Within GGA-PBEsol, InGa2N2As in Imm2 is found to have a vt (polycrystal) of 2.530 km/s and an elastic-constant Debye temperature TD of 336.6 K. Within HSE, Ir4CuAuZn6 in C2/m is found to have a vt (polycrystal) of 2.415 km/s and an elastic-constant Debye temperature TD of 334.8 K. Within PET-OMAD-S (machine-learned potential), Na6LaLuAs4 in C2/m is found to have a vt (polycrystal) of 2.288 km/s and an elastic-constant Debye temperature TD of 267.0 K. Within EAM (force field), Co2Ni2PdPt5Cu6 in P1 is found to have a vt (polycrystal) of 1.927 km/s and an elastic-constant Debye temperature TD of 276.4 K.